Calculated properties

Formula & System & Theory & Result \\
\hline
MoF2(H2O)4⁺ (aq) & spin-3/2 octahedral complex & ωB97M-V/SMD//B3LYP-D4 with no outer waters & molybdenum–fluorine Wiberg bond order (WBO) 0.55; Mo–O_w Wiberg bond index (min) 0.29; maximum Mo–OH₂ Wiberg bond index 0.33 \\
MoF6²⁻ ion in water solution & triplet state, octahedral geometry & ωB97M-V/SMD//B3LYP-D4 with no outer waters & molybdenum–fluorine Wiberg bond order (WBO) 0.54 \\